Computed values

According to r2SCAN on r2SCAN+rVV10 geometries, a free-standing (010) film of 10 cation layers cut from θ (C2/m) Al2O3 (indexed on a 11.8 × 2.9 × 5.6 Å cell, with 3 H2O taken up on each face per 64 Å² cell) (remark: not checked against measurements; sensitive to the arrangement of H) has a magnitude of the difference between its faces' vacuum levels of 0.00 eV.

According to r2SCAN+rVV10, an isolated slab with 8 metal-atom layers built from bulk P21/c Hf0.5Zr0.5O2 in the (110) orientation (cations ordered in alternating Hf and Zr planes, 3 HCl per surface, in-plane cell area 38 Å²) (remark: not checked against measurements; sensitive to the arrangement of H) has a magnitude of the difference between its faces' vacuum levels of 0.14 eV and a change in ionisation energy from the bare film (from the bulk band edge, mean of both faces) of 2.69 eV.

According to r2SCAN+rVV10, an unsupported (101) slab of rutile GeO2 (space group P42/mnm) containing 6 cation layers (2×1 slab model with a 46 Å² cross section, 2 HF added to each of its two faces) (remark: not checked against measurements; sensitive to the arrangement of H) has a magnitude of the difference between its faces' vacuum levels of 0.00 eV and a change in ionisation energy from the bare film (from the bulk band edge, mean of both faces) of 0.39 eV.

According to r2SCAN+rVV10, a freestanding ZnO thin film with (110) surfaces and 10 cation layers derived from the Fm-3m rocksalt structure (2×2 slab model with a 51 Å² cross section, 3 HF added to each of its two faces) (remark: not checked against measurements; sensitive to the arrangement of H) has a magnitude of the difference between its faces' vacuum levels of 0.00 eV and a change in ionisation energy from the bare film (from the bulk band edge, mean of both faces) of 0.39 eV.